DFT results

compound, system, method, remark, result
monoclinic hafnium(IV) oxide, "(F_{O} + In_{Hf}) complex, at the O site with 3 Hf neighbors (average distance 2.08 Å), spin moment 1 μB in the -1 charge state and 0 μB in the -2 charge state", HISS, one charge is never the lowest (negative U); it has rearranged away from the named sites; one vibration describes it poorly; such values missed their lab check, "Huang Rhys factor (charge -1, from the geometry of charge -2) 97; effective phonon energy (charge -1, along the -1/-2 configuration coordinate) 22 meV; effective phonon energy (charge -2, along the -1/-2 configuration coordinate) 25 meV"
zinc-blende aluminium arsenide, "H_{i} center, spin-polarized, total moment 0 μB at charge state +1 and 1 μB at charge state 0", r²SCAN, a lower electronic state was found; one charge is never the lowest (negative U); one vibration describes it poorly; such values missed their lab check, "Huang Rhys factor (charge +1, from the geometry of charge 0) 53; effective phonon energy (charge +1, along the +1/0 configuration coordinate) 29 meV; effective phonon energy (charge 0, along the +1/0 configuration coordinate) 32 meV"
c-elemental silicon, "(Bi_{Si} + Te_{Si}) complex, spin-polarized, total moment 1 μB at charge state +2 and 0 μB at charge state +1", HISS, one charge is never the lowest (negative U); it has rearranged away from the named sites; the pair isn't bound at some charges; one vibration describes it poorly; such values missed their lab check, "Huang Rhys factor (charge +2, from the geometry of charge +1) 67; effective phonon energy (charge +2, along the +2/+1 configuration coordinate) 7 meV; Huang Rhys factor (charge +1, from the geometry of charge +2) 53; effective phonon energy (charge +1, along the +2/+1 configuration coordinate) 10 meV; emission width at 0 K (electron capture at charge +2) 0.09 eV"